{"compound": "amorphous InGaZnO4 (cooled at 270 K/ps)", "system": "O atom (bonded to 2 In and 1 Ga; 2.99 Å from the defect) at an O vacancy holding one H (charge +1; as H on metal; the missing O was bonded to 2 In and 1 Ga; nearest metals Ga at 1.9 Å, In at 2.1 Å, In at 2.5 Å, Ga at 3.5 Å and In at 3.5 Å)", "method": "DFT (r2SCAN)", "remark": "such values missed their lab check; a learned potential made the glass", "¹⁷O quadrupole coupling C_Q (eQV_zz/h) [MHz]": 6.10, "EFG asymmetry parameter η": 0.73}
{"compound": "amorphous In-Zn oxide (In:Zn = 1:1)", "system": "O atom (bonded to 1 In and 3 Zn at 1.93 to 2.18 Å) (the lower in coupling of 2 such), defect-free, quenched sample 2", "method": "DFT (r2SCAN)", "remark": "such values missed their lab check; a learned potential made the glass", "¹⁷O quadrupole coupling C_Q (eQV_zz/h) [MHz]": -2.01, "EFG asymmetry parameter η": 0.88}
{"compound": "amorphous In-Ga-Zn-O (In:Ga:Zn = 2:1:1)", "system": "O atom (bonded to 1 In, 1 Ga and 1 Zn at 1.86 to 2.14 Å), undefected host, quenched structure no. 2", "method": "HSE06 on r2SCAN geometries", "remark": "such values missed their lab check; a learned potential made the glass", "¹⁷O quadrupole coupling C_Q (eQV_zz/h) [MHz]": 4.25}
{"compound": "amorphous In-Ga-Zn-O (In:Ga:Zn = 1:1:4)", "system": "O atom (bonded to 1 Ga and 3 Zn; 2.87 Å from the defect) at an O vacancy holding two H (charge +2; as one H on metal and a hydroxyl; the missing O was bonded to 2 Ga and 1 Zn; nearest metals Ga at 1.8 Å, Zn at 1.9 Å, Ga at 2.0 Å, Ga at 3.2 Å and Ga at 3.4 Å)", "method": "LAK on r2SCAN geometries", "remark": "such values missed their lab check; a learned potential made the glass", "¹⁷O quadrupole coupling C_Q (eQV_zz/h) [MHz]": -3.08}
{"compound": "amorphous In-Ga-Zn-O (In:Ga:Zn = 1:2:1)", "system": "O atom (bonded to 2 In, 1 Ga and 1 Zn; 3.16 Å from the defect) at interstitial H (charge -1; as H on metal; nearest metals Zn at 1.7 Å, Ga at 1.9 Å, Ga at 2.5 Å, Ga at 2.8 Å and Zn at 3.1 Å)", "method": "LAK on r2SCAN geometries", "remark": "such values missed their lab check; a learned potential made the glass; usually not the lowest form at this charge; includes a lasting rearrangement of the glass", "¹⁷O quadrupole coupling C_Q (eQV_zz/h) [MHz]": 2.93}
{"compound": "amorphous In-Ga-Zn-O (In:Ga:Zn = 2:2:1)", "system": "O atom (bonded to 2 Ga and 1 Zn; to 2 Ga and 2 Zn without the defect; 1.62 Å from the defect) at interstitial H (charge -1; as a hydroxyl; nearest metals Zn at 2.3 Å, Zn at 2.4 Å, Ga at 2.7 Å, Zn at 2.7 Å and Ga at 2.7 Å)", "method": "DFT (r2SCAN)", "remark": "such values missed their lab check; a learned potential made the glass; the structure isn't a minimum in HSE06; metals trap two of the electrons, and in HSE06 such forms are almost never as stable as charge +1; the sign means little, as η is near 1", "¹⁷O quadrupole coupling C_Q (eQV_zz/h) [MHz]": -3.59, "EFG asymmetry parameter η": 0.98}
{"compound": "amorphous Ga-Zn oxide (Ga:Zn = 1:1)", "system": "O atom (bonded to 2 Ga and 1 Zn at 1.86 to 1.92 Å), defect-free, quenched sample 2", "method": "DFT (r2SCAN)", "remark": "such values missed their lab check; a learned potential made the glass", "¹⁷O quadrupole coupling C_Q (eQV_zz/h) [MHz]": 5.23, "EFG asymmetry parameter η": 0.84}
{"compound": "amorphous In-Ga-Zn oxide (In:Ga:Zn = 1:1:2)", "system": "O atom (neighbours Zn at 1.96 Å (which has 4 O), In at 2.05 Å (4 O), In at 2.14 Å (5 O); 2.45 Å from the defect) at an O vacancy (charge +2; the missing O was bonded to 2 In and 1 Ga; nearest metals In at 2.2 Å, Ga at 2.5 Å, In at 2.5 Å, Zn at 3.4 Å and In at 3.9 Å)", "method": "LAK on r2SCAN geometries", "remark": "such values missed their lab check; a learned potential made the glass; includes a lasting rearrangement of the glass", "¹⁷O quadrupole coupling C_Q (eQV_zz/h) [MHz]": 4.71, "EFG asymmetry parameter η": 0.64}